First-principles data

Calculations on C2/m TaAs2(20-1) on P-4m2 Ga2AsP(100) [zincblende (110)] with r2SCAN+rVV10 (remark: this method failed a lab check: work of separation) yield a work of interfacial separation of 0.929 J/m2.
Calculations on Cmcm Ta3N5(110) covered by Pnna BiTaO4(010) with r2SCAN+rVV10 yield a work of interfacial separation of 0.959 J/m2, a minimum distance across the interface d_min of 1.96 Å and an interface dipole potential step ΔV of -1.90 eV.
With r2SCAN+rVV10, we obtain for I41/a SrMoO4(001) covered by Fm-3m SrO(100) a work of interfacial separation of 0.771 J/m2, a minimum distance across the interface d_min of 2.49 Å and an interface dipole potential step ΔV of -1.32 eV.
With r2SCAN+rVV10 with HSE06 band edges, we obtain for an Im-3m Ta(111)/C2/m Ga4GeO8(20-1) Schottky contact (remark: this method failed a lab check: a barrier's change between two metals on one substrate) a barrier height ΦBn of 0.169 eV and a barrier height ΦBp of 4.08 eV.
With r2SCAN+rVV10 with HSE06 band edges, we obtain for I-42d CuGaS2(110) on C2/m As2Te3(001) a valence band offset (CuGaS2 relative to As2Te3) of -0.566 eV and a conduction band offset (CuGaS2 relative to As2Te3) of 0.952 eV.
With r2SCAN+rVV10, we obtain for Cr(110)/TiAl-ended Ti3AlC(111) a work of separation (WoS) of 4.44 J/m2, a work of adhesion (lesser of the work of separation and twice the metal surface energy) of 4.44 J/m2, a contact angle θ of 65.4 ° and an interfacial separation of 2.24 Å.
Calculations on Fm-3m Pt(111) on Fd-3m ZnAl2O4(111), fit 2 with r2SCAN+rVV10 yield a minimum distance across the interface d_min of 2.24 Å.
Calculations on Fm-3m ZrN(100) on Pmn21 AgCd2GaS4(100) with r2SCAN+rVV10 (remark: this method failed a lab check: work of separation) yield a work of interfacial separation of 1.31 J/m2.
Calculations on ML MoS2 contacted by As(01-12) with r2SCAN+rVV10 with HSE06 band edges (remark: this method failed a lab check: a barrier's change between two contacts, against spectra) yield a barrier height ΦBn of 0.380 eV and a barrier height ΦBp of 1.70 eV.
With r2SCAN+rVV10 with HSE06 band edges, we obtain for Fm-3m PbF2(110) on F-43m GaAs(110) a valence band offset (PbF2 relative to GaAs) of -3.35 eV and a conduction band offset (PbF2 relative to GaAs) of 0.776 eV.
Calculations on the AlPSb (Sb fraction 0.9375)–In0.4375Ga0.5625P0.4375Sb0.5625 heterointerface, strained to GaSb (001) with HSE06 with spin–orbit coupling yield a conduction band offset (In0.4375Ga0.5625P0.4375Sb0.5625 relative to AlP0.0625Sb0.9375) of -0.741 eV, a valence band offset (AlP0.0625Sb0.9375 relative to In0.4375Ga0.5625P0.4375Sb0.5625) of -0.235 eV, a calculated bandgap of AlP0.0625Sb0.9375 of 1.49 eV and a calculated bandgap of In0.4375Ga0.5625P0.4375Sb0.5625 of 0.515 eV.
With r2SCAN+rVV10, we obtain for P-6m2 TaN(10-10) covered by Im-3m Ta(100) a work of interfacial separation of 3.93 J/m2, a minimum distance across the interface d_min of 2.07 Å and a ΔΦ (Ta relative to TaN) of -1.38 eV.
Calculations on the β-AlIn0.5Ga0.5O3–β-(In0.125Ga0.875)2O3 heterointerface, strained to β-(In0.125Ga0.875)2O3 (010) with a dielectric-dependent hybrid with spin–orbit coupling yield a conduction band offset (β-(In0.125Ga0.875)2O3 relative to β-AlIn0.5Ga0.5O3) of -0.312 eV, a calculated bandgap of β-AlIn0.5Ga0.5O3 of 5.09 eV and a calculated bandgap of β-(In0.125Ga0.875)2O3 of 4.75 eV.
With r2SCAN+rVV10, we obtain for Fm-3m Pt(100) on Pnnm PtO2(110) (remark: this method failed a lab check: work of separation) a work of interfacial separation of 2.61 J/m2.
Calculations on F-43m ErNiSb(110) covered by P42/mnm ZnF2(110) with r2SCAN+rVV10 yield a work of interfacial separation of 1.18 J/m2, a minimum distance across the interface d_min of 2.20 Å and an interface dipole potential step ΔV of 1.36 eV.
Calculations on Pm-3m Ca3BiN(110) covered by I-42d CuAlTe2(110) with r2SCAN+rVV10 yield a work of interfacial separation of 0.687 J/m2, a minimum distance across the interface d_min of 2.85 Å and an interface dipole potential step ΔV of 2.11 eV.
With r2SCAN, we obtain for an YAs/ZnTe(110) Schottky junction a specific interface energy γi of 0.256 J/m2.
Calculations on Fm-3m HoTe(100) covered by P-3m1 Ag2F(01-11) with r2SCAN+rVV10 yield a work of interfacial separation of 2.29 J/m2, a minimum distance across the interface d_min of 2.00 Å and a ΔΦ (Ag2F relative to HoTe) of 1.35 eV.
Calculations on a Fm-3m Ag(111)/P-3m1 Pr2O3(0001) Schottky contact with r2SCAN+rVV10 with HSE06 band edges (remark: this method failed a lab check: a barrier's change between two metals on one substrate; 4f levels left out) yield a barrier height ΦBn of 1.98 eV and a barrier height ΦBp of 3.22 eV.
With r2SCAN+rVV10 with HSE06 band edges, we obtain for P3121 Te(10-10) grown on Pnnm RuSb2(010) a valence band offset (Te relative to RuSb2) of 0.333 eV and a conduction band offset (Te relative to RuSb2) of 0.223 eV.
With r2SCAN+rVV10, we obtain for P42/mnm SnO2(110) covered by Fm-3m NaCl(110) a work of interfacial separation of 0.737 J/m2, a minimum distance across the interface d_min of 2.39 Å and an interface dipole potential step ΔV of -1.25 eV.
With r2SCAN+rVV10 with HSE06 band edges, we obtain for Ag(111)/Li3PO4(010) a barrier height ΦBn of 4.54 eV.
With r2SCAN+rVV10, we obtain for I-42d CuAlSe2(110) covered by Fd-3m MgSc2S4(110) a work of interfacial separation of 0.654 J/m2, a minimum distance across the interface d_min of 2.21 Å and an interface dipole potential step ΔV of -0.496 eV.
With r2SCAN+rVV10 with HSE06 band edges, we obtain for Cmme Pb2OClF(001) grown on R-3c Al2O3(01-12) a valence band offset (Pb2OClF relative to Al2O3) of 0.705 eV and a conduction band offset (Pb2OClF relative to Al2O3) of -4.15 eV.